Computed values

Formula & Space group & Case & Method & Remark & Result \\
\hline
Cu$_{4}$ZrS$_{4}$ & I-42m, No. 121 & - & r²SCAN & - & high-frequency dielectric constant 8.10; ε$_{ion}$ 1.61; real part of the refractive index 2.85; birefringence magnitude 0.046; sub-bandgap reflectance 0.230; α$_{e}$ 27.7 Å³ per formula unit \\
Mn$_{3}$Al$_{2}$Si$_{3}$O$_{12}$ & Ia-3d, No. 230 & - & r2SCAN+U & without LO-TO splitting & top zone-centre optical mode 1030 1/cm \\
4H-SnSe$_{2}$ & - & - & r2SCAN with spin–orbit coupling & The undoped crystal's own electrons and holes change the coefficient by 10 μV/K or more up to 10¹⁸ per cm³ at 600 K and up to 10¹⁹ at 900 K, and the second set's often at heavier doping and lower temperature too. Those values, of which some even have their sign reversed, hang on the gap, and on giving electrons and holes the same relaxation time. r2SCAN usually makes a gap too narrow. HSE06 gives these bands a gap of 1.03 eV & intrinsic Seebeck coefficient at 600 K with DOS scattering -605 μV K⁻¹; intrinsic Seebeck coefficient at 900 K with DOS scattering -416 μV K⁻¹ \\
Ca3Te2S & P-3m1 & electrons & r2SCAN with spin–orbit coupling & - & max. power factor/τ (T = 300 K) 11 ×10¹⁰ W/(m K² s); max. power factor/τ (T = 600 K) 29 ×10¹⁰ W/(m K² s); max. power factor/τ (T = 900 K) 51 ×10¹⁰ W/(m K² s) \\